{"compound": "tetragonal Co4PtPd2Ni3", "space_group": "P4mm, #99", "method": "DFT (r2SCAN)", "density of states within about 0.2 eV of the Fermi level [states/eV per atom]": 0.865, "spin polarisation near the Fermi level [%]": -62.43, "elastic constant C11 [GPa]": 391.7, "elastic constant C12 [GPa]": 89.17, "elastic constant C13 [GPa]": 167.4, "elastic constant C33 [GPa]": 264.8}
{"compound": "tetragonal S (elemental sulfur)", "space_group": "I4/mmm, #139", "system": "at p = 3 GPa", "method": "DFT (LDA)", "lowest optical phonon at the zone centre (negative if imaginary) [cm⁻¹]": 199.9}
{"compound": "Nb2Re2S7Te", "space_group": "Pm", "method": "rVV10", "bulk modulus [GPa]": 53}
{"compound": "LiNbTe2", "space_group": "P63/mmc", "method": "WC", "bulk modulus [GPa]": 55}